crystal & case & method & remark & length of the Si–Br bond formed in the reaction, in the product geometry [angstrom] \\
\hline
F-terminated Si(100)-(2×1), one F per dimer atom & etch step (*Si)2SiF2 + Br(g) → (*Si)SiBrF2 + *Si• (Br• breaking the Si-Si back bond; once the site has reacted with 1 F2), cell area 1.18 nm² & r2SCAN+rVV10 & the path was followed in a higher electronic state & 2.18 \\